KSbS2 in C2/c, temperature: 600, bands: hse06, doping: 21 by r2SCAN's bands fitted to HSE06's (with spin-orbit coupling) => signed HSE06+SOC energy gap of the underlying bands (negative = overlap) 2.13 eV
MnGe5Te6Se in R3m by r2SCAN => atomic volume 27 Å3/atom
Ta2O3F3 in Pmmm by r2SCAN => atomic volume 15 Å3/atom
Co2TeO6 in P42/mnm by r2SCAN => magnetic moment 0.0 μ_B/atom